DFT results

[DFT-r2SCAN] Nb₃Sb₂Te₅ in I4̄3m: bulk modulus K = 98 GPa